Simulation summary

- Sr₂SF₂ in P-3m1, trigonal: DFT (r2SCAN) bulk modulus B 62 GPa
- Ga₃Fe₃Mn₂ in Pmmm, orthorhombic: DFT (r2SCAN) bulk modulus B 114 GPa
- Ta₂YN₄ in Cmcm, orthorhombic, temperature: 1300, phases: crystal: DFT (r2SCAN) volume of the crystal at 1300 K from ab initio molecular dynamics 12.08 Å3/atom
- ordered MgTe₀.₂₅S₀.₇₅ in Pm-3m, cubic: DFT (r2SCAN) modulus of rigidity 48 GPa, modulus of elasticity in tension 116 GPa
- ZnCdGe₂P₄ in I-4, tetragonal: r2SCAN+rVV10 volumetric mass density 4.43 g/cm^3, energy above the convex hull of competing phases 12 meV/atom, cohesive energy 3.37 eV/atom
- double perovskite YBa₂SbO₆: hybrid DFT (HSE06) calculated Eg 5.7 eV
- Bi₂Se₂S in Pnma, orthorhombic, Cl-on-S substitution: a hydrogen-like model (on r2SCAN+rVV10's band mass) (remark: a hydrogen-like estimate) depth of the defect donor level below the conduction band edge (DD-RSH-CAM functional) 0.00 eV, DD-RSH-CAM depth of the defect's deepest level from the nearer band edge 0.00 eV
- ZnCu₂Ni (221) surface in P4/mmm, tetragonal, treated as non-magnetic: DFT (r2SCAN) work function Φ 4.6 eV